First-principles data

Formula & Case & Theory & off-center displacement of Mn [Å] \\
\hline
4H-carborundum & Mn substitutional on Si ($\mathrm{Mn_{Si}}$), 4H, site Si_k, q = +1, 2S = 2 & r2SCAN & 0.02 \\